| Formula | Case | Method | Remark | Average a-axis dynamical effective charge of zinc [e] | bb component of the Born effective charge tensor averaged over Zn sites [e] | avg. Zn Born effective charge (BEC, cc component) [e] | Average a-axis dynamical effective charge of oxygen [e] | bb component of the Born effective charge tensor averaged over O sites [e] | avg. O Born effective charge (BEC, cc component) [e] |
|---|---|---|---|---|---|---|---|---|---|
| Zn/Sb co-substituted rutile TiO2 (1 Zn and 2 Sb per 8 f.u., each replacing one Ti) | lowest arrangement found, stress-free, space group Imm2, the ideal rutile cell's axes a ≤ b | PBEsol on r²SCAN+rVV10 geometries | not checked against measurements | 2.58 | 2.58 | 2.96 | -2.61 | -2.61 | -2.90 |
| anatase TiO2 co-doped with 1 Zn and 2 Ta on Ti sites per 8 formula units | lowest arrangement found, stress-free, space group Cm, the ideal anatase cell's axes a ≤ b | PBEsol on r²SCAN+rVV10 geometries | not checked against measurements | 2.63 | 2.62 | 2.81 | -3.07 | -3.06 | -2.67 |